Calculated properties

formula & case & theory & remark & result \\
\hline
V_O+H near the interface of the HfO$_{2}$/SiO$_{2}$/Si(001) stack (model 2) & 0.8 Å into the amorphous SiO2 from interface 1, the upper (001) face of Si against SiO2 & hybrid DFT (HSE06) & one site in one model; a metastable level; the passivant doesn't stay bonded at the defect; includes a wider rearrangement of the stack; this method missed its lab check & transition level above valence band of Si (+1/0) 0.84 eV \\
a Si vacancy near the interface of Al2O3 on Si(001) & 4.6 Å into the Si from interface 2, the lower (001) face of Si against Al2O3, at a site bonded to 4 Si & HISS & one site in one model; one charge is only metastable; a nearby site is lower; a lower state of another sort isn't counted; not converged with the cell's size; the same calculation in HSE06 missed its lab check & transition level above valence band of Si (-2/-3) 1.85 eV \\